ZnNb2Li in P4/nmm by PBEsol -> formation energy 0.0 eV per atom
Al16SiSb15 in I-43m by r2SCAN -> mean linear thermal expansion at 300 K in the full quasi-harmonic approximation by r2SCAN 4.8 10⁻⁶/K, share of the positive part of the expansion at 300 K that modes with a negative Grüneisen parameter cancel, by r2SCAN 25 %